Computed values

Formula & System & Functional & Remark & Result \\
\hline
α-cristobalite SiO2(101) with 4.9 single silanols per nm² & band of the bend of OH bonded to Si (mixed with the Si-O stretch of OH bonded to Si; motion of the slab's own bonds; 2 modes per cell) at the reacting site before the step O-H* + HfI4 → O-HfI3* + HI, 1.6 nm² cell & r2SCAN+rVV10 & not checked against measurements & infrared intensity (per cell, field normal to the surface) 2.9 km/mol \\
Zr substituting for Hf at the 180° domain wall on (010) in ferroelectric orthorhombic (Pca2_1) HfO₂ & with the tetragonal pattern kept and the polar layers in register, at -2% biaxial strain across the polar axis, charge 0, defect at (0, 0, 0) of the non-polar parent's cell, one defect per 52 Å² of wall, wall moving with oxygen staying in its cation tetrahedron & PBEsol on r2SCAN+rVV10 geometries & not checked against measurements & barrier for the wall to step through the defect (easier direction) 0.094 eV; barrier for the wall to step through the defect (harder direction) 0.132 eV; highest overall climb for the wall to pass the defect (easier direction) 0.164 eV; highest overall climb for the wall to pass the defect (harder direction) 0.167 eV; barrier for the same area of wall without the defect 0.131 eV \\
gaseous TiCl3(NSi2H6) & name: trichloro(disilylamido)titanium & G0W0@ωB97X-D3(BJ)//ωB97X-D3(BJ) & not checked against measurements & binding energy of occupied level 7 (counted from the highest, with levels of like energy grouped) 12.8 eV; binding energy of occupied level 8 (counted from the highest, with levels of like energy grouped) 12.8 eV; binding energy of occupied level 9 (counted from the highest, with levels of like energy grouped) 13.0 eV; binding energy of occupied level 10 (counted from the highest, with levels of like energy grouped) 13.1 eV; binding energy of occupied level 11 (counted from the highest, with levels of like energy grouped) 13.5 eV; binding energy of occupied level 12 (counted from the highest, with levels of like energy grouped) 14.0 eV \\
a single Mg adatom on W(211) & - & transition-state theory on r2SCAN+rVV10 with PBEsol's prefactor & this method missed its lab check on barriers; the program warned about an electronic state; the slab's magnetism may be an artefact & rate per path of hopping in the second easiest direction (25 °C) 3.6e-07 s⁻¹; rate per path of hopping in the second easiest direction (100 °C) 0.0027 s⁻¹; rate per path of hopping in the second easiest direction (250 °C) 71 s⁻¹; rate per path of hopping in the second easiest direction (400 °C) 20000 s⁻¹ \\
a-Si₂N₂O (1.7 NH₂ nm⁻², 3.4 OH nm⁻², 3.4 NH nm⁻²) & etch step (*NH)2(*O)SiF + HF(g) + HF(g) → (*NH)(*O)SiF2 + *NH2 + HF(g) (HF breaking the Si-N back bond, with a second HF as the proton's relay), at the Si that starts bonded to F at 1.59, O at 1.64, N at 1.69 and N at 1.71 Å, whose 1.71 Å bond breaks, 1.18 nm² cell & r2SCAN+rVV10 & not checked against measurements; a proton is already shared or passed in the adsorbed state; one patch of a glass that a learned potential made; one site of one small amorphous model; the surface is metastable, as it has a lower form & co-adsorption energy of both molecules before reaction (negative if bound) -1.73 eV \\
amorphous oxide with a metal composition of In:Ga:Zn = 1:3:2 & Ga atom (neighbours O at 1.78, 1.80, 1.88 and 2.01 Å; nearest metal Ga at 2.80 Å; 2.1 Å from the defect) at an O vacancy (charge +1; the missing O was bonded to 3 Ga; nearest metals Ga at 2.1 Å, Ga at 2.5 Å, Ga at 2.6 Å, Zn at 2.7 Å and Ga at 3.5 Å) & r2SCAN & a learned potential made the glass; this form is never the stable one in HSE06 & net s spin on the atom (in its PAW sphere) 0.005 electrons; net p spin on the atom (in its PAW sphere) 0.006 electrons; net d spin on the atom (in its PAW sphere) 0.001 electrons \\
W_Co at the Si-terminated CoSi₂(111)/Ta-terminated WC-type TaN(0001) coincidence interface & one solute atom per 0.86 nm², matched at 7:12 surface cells, rotated by 10.9°, TaN strained by -2.2% and -2.2% & PBEsol & the same calculation in r2SCAN missed its lab check; an idealized interface, with no sites tried inside the TaN; the conductor would break within itself first & Rice-Wang change in the work of separation per solute atom (negative if embrittling) (solute on the CoSi2 fracture surface) 1.12 eV \\
monoclinic HfO₂ & nitrogen substituting for oxygen paired with calcium substituting for hafnium, charge +1, spin 1, on the O site with 3 Hf at a mean 2.08 Å, about C1 symmetry, nucleus: O with 1 N at 1.26 Å, 2 Hf at 2.30 to 2.36 Å and 1 Ca at 2.43 Å, 1.26 Å from the atom with the most spin & r2SCAN on HSE06 geometries & - & quadrupole coupling eQVzz/h of ¹⁷O -8.55 MHz; net spin on the atom (in its Voronoi cell) 0.451 electrons \\